amorphous GaZnO_x (Ga/Zn = 2/1), O atom (bonded to 2 Ga and 1 Zn; 2.48 Å from the defect) at interstitial H (charge +1; as a hydroxyl; nearest metals Ga at 2.4 Å, Ga at 2.4 Å, Ga at 2.6 Å, Ga at 2.9 Å and Ga at 2.9 Å)
functional: HSE06 on r2SCAN geometries
remark: such values missed their lab check; a learned potential made the glass; includes a lasting rearrangement of the glass
¹⁷O quadrupolar coupling constant C_Q: 6.15 MHz

(2×1) O overlayer of 0.5 ML coverage on Mo(110), O in threefold hollows, one impact of a neutral 15 eV Ar atom, normal incidence, aimed 0.1 Å from the highest Mo atom, on a line passing 1.77 Å from O 1.1 Å above the top and 1.78 Å from O 1.1 Å above the top, slab at 0 K, depth measured below the host's highest atom, negative above it
functional: r2SCAN molecular dynamics
remark: one trajectory, not a mean
slab kinetic energy at 64.5 fs: 3.59 eV
slab kinetic energy at 77.2 fs: 3.39 eV
slab kinetic energy at 89.8 fs: 3.68 eV
slab kinetic energy at 115 fs: 2.40 eV
slab kinetic energy at 127.5 fs: 2.66 eV
slab kinetic energy at 167.8 fs: 4.11 eV

gaseous Ir(EtCp)2, name: bis(ethylcyclopentadienyl)iridium
functional: binary-encounter-Bethe (BEB) theory on G0W0 levels//ωB97X-D3(BJ)
remark: not checked against measurements
maximum total electron-impact ionization cross section: 46.4 Å²
electron impact energy at maximum σ_ion: 68 eV

dissociation of adsorbed CH3CH2CH2C into adsorbed CH3CH2CHC and H on Rh(100)
functional: r2SCAN+rVV10//rev-vdW-DF2
remark: not checked against measurements
reaction energy relative to isolated adsorbed species, without coadsorbate interactions: -0.06 eV

wurtzite ZnO (space group P6_3mc), Na-Na pair (NaZn–NaZn), charge -1, spin 1/2, about Cs symmetry, nucleus: Zn with 4 O at 1.94 to 1.98 Å, 1.98 Å from the atom with the most spin, mean of 2 alike
functional: DD-PBE0 on HSE06 geometries
remark: the isotropic part lacks core polarization
isotropic part of the zinc-67 hyperfine coupling: -17.0 MHz
axial hyperfine parameter b(⁶⁷Zn) (where A∥ = a + 2b): -1.88 MHz

splitting of Ni(CO)4* into Ni(CO)3* and CO* on the NiAl(100) surface with aluminum as the outermost layer
functional: harmonic transition-state theory on RPBE//rev-vdW-DF2
remark: it probably has a faster way to split; no saddle, as the path falls straight to the products
log10 of the rate constant of the forward reaction in s⁻¹ at 200 °C: 13.0
log10 of the rate constant of the forward reaction in s⁻¹ at 300 °C: 13.1
log10 of the rate constant of the forward reaction in s⁻¹ at 400 °C: 13.1
log10 of the backward rate constant in site⁻¹ s⁻¹ at 300 °C and unit coverages: 3.0
log10 of the reaction probability per incident gas molecule at 300 °C: -0.8

Ti2AlN (space group P6_3/mmc), vacancy-mediated migration of Y, replacing aluminum, with an aluminum-site vacancy as its partner
functional: r2SCAN meta-GGA
yttrium Bader net charge in the minimum-energy state: 0.73 e
magnetic moment of Y in the lowest-energy state: 0 Bohr magnetons
relaxation volume in the lowest-energy state: 8.9 Å^3
minimum Y-Ti distance in the ground state: 2.61 Å
minimum Y-Al distance in the ground state: 2.90 Å

transition state of the gas-phase protolysis MoCp2Cl2 + CH3OH → Mo(CH3O)Cp2Cl + HCl, on the singlet surface
functional: ωB97X-D3(BJ)
distance between the H and Cl atoms of the bond being made: 1.97 Å
Mayer bond order of the forming H-Cl bond: 0.18

elementary step cyclo[CH(O)CH2CH2CHCHCH2CH2CH]* → 1,5-COD* + O* over Ir(100), cod: 1,5-cyclooctadiene
functional: optB88-vdW//rev-vdW-DF2
remark: not checked against measurements
reaction energy relative to isolated adsorbed species, without coadsorbate interactions: -0.61 eV

MgZnO2:In (Pmc2₁, No. 26) with In substituting for 3.12% of the Zn (6.6×10²⁰ cm⁻³), ordered alloy, periodic dopants in charge state q = 0, undoped lattice parameters from r2SCAN, w/o SOC
functional: TASK on r2SCAN geometries
remark: the same calculation in HSE06 missed its lab check
Fermi energy measured from the top of the valence band: 4.185 eV
blue shift of the absorption edge: 0.412 eV
optical (conductivity) effective mass of electrons: 0.492 m_e
bare plasma energy: 1.36 eV

amorphous GaZnO_x (Ga/Zn = 5/1), Ga atom (bonded to 5 O; 3.50 Å from the defect) at an O vacancy (charge 0; the missing O was bonded to 3 Ga; nearest metals Ga at 1.3 Å, Ga at 1.4 Å, Ga at 3.0 Å, Ga at 3.2 Å and Ga at 3.5 Å)
functional: HSE06 on r2SCAN geometries
remark: such values missed their lab check; a learned potential made the glass; includes a lasting rearrangement of the glass
NQCC C_Q for Ga-71: 10.7 MHz

hydroxylated rutile SnO2(110), with 4.7 terminal OH and 4.7 bridging OH per nm², reaction OH* + phenol → OPh* + H2O (surface group's replacement), 1.29 nm² cell
functional: rev-vdW-DF2//r2SCAN+rVV10
remark: not checked against measurements; sensitive to the slab's thickness
E_ads before reaction (negative = bound): -0.77 eV
reaction energy with both reactants and products at infinite separation: 0.10 eV
energy of reaction from isolated reactants to isolated products, at the best site identified: -0.01 eV
E_rxn with the gaseous product still adsorbed, relative to the separated reactants: -0.55 eV
desorption energy of the gaseous product: 0.65 eV

TiAl3 (space group I4/mmm), Ar bound to the Al vacancy, most stable of the nonequivalent Al vacancy sites
functional: r2SCAN+rVV10 on rescaled r2SCAN geometries
remark: not checked against measurements; the lowest interstitial has a host atom off its site, which may take a high barrier to reach; in the undisturbed crystal it would dissolve less, bind to vacancies much more strongly and perhaps move faster
common logarithm of the vacancy content per matrix atom that puts half of the Ar in Ar–vacancy complexes at 100 °C: -64.1
common logarithm of the vacancy content per matrix atom that puts half of the Ar in Ar–vacancy complexes at 400 °C: -35.5
common logarithm of the vacancy content per matrix atom that puts half of the Ar in Ar–vacancy complexes at 800 °C: -22.2

the reactant complex of the gas-phase protolysis Ni(tmeda)ClF + HF → Ni(tmeda)F2 + HCl, triplet; tmeda: tetramethylethylenediamine
functional: ωB97X-D3(BJ)
length of the Ni–Cl bond that is cleaved in the reaction: 2.20 Å
nickel-chlorine bond order from Mayer analysis for the bond that the reaction breaks: 0.88
length of the H–F bond that is cleaved in the reaction: 0.99 Å
hydrogen-fluorine bond order from Mayer analysis for the bond that the reaction breaks: 0.80
Ni–F distance (bond formed in the reaction): 3.72 Å
Mayer bond order of the new Ni–F bond made by the reaction: 0.00

InGaZnO4 (space group P2/m), vacancy-N pair (VIn–NO), Ga and Zn ordered in rows, charge +1, spin 1/2, on the In site with 6 O at a mean 2.19 Å and the O site with 1 Ga and 3 In at a mean 2.15 Å, about C1 symmetry, nucleus: Zn with 4 O at 1.93 to 2.16 Å, 3.84 Å from the atom with the most spin
functional: PBEsol on HSE06 geometries
remark: the isotropic part lacks core polarization
isotropic part of the zinc-67 hyperfine coupling: 4.42 MHz
axial hyperfine parameter b(⁶⁷Zn) (where A∥ = a + 2b): 0.34 MHz

amorphous InGaO_x (In/Ga = 1/5), random atom, without defects
functional: r2SCAN ΔSCF
remark: not checked against measurements; a learned potential made the glass
average In 3d chemical shift from the mean indium binding energy in the defect-free film (16 sites): -0.01 eV
In 3d core-level binding energy shift relative to the In average in the defect-free film (minimum over 16 sites): -0.51 eV
E_b(In 3d, highest of 16 sites) − E_b(In 3d, defect-free film mean): 0.38 eV
1σ scatter in ΔE_B(In 3d) over 16 sites: 0.25 eV
In 3d ⟨ΔE_b⟩ over the 5 sites with bonds to 5 O (zero at the mean In binding energy of the film without defects): 0.12 eV
In 3d ⟨ΔE_b⟩ over the 11 sites with bonds to 6 O (zero at the mean In binding energy of the film without defects): -0.07 eV